First-principles data

CoPt2NiAl4 in I4mm, tetragonal by PBEsol => a-axis length 4.032 Å, lattice parameter c 12.85 Å, density 9.790 g cm⁻³, mean nearest-neighbour distance 2.513 Å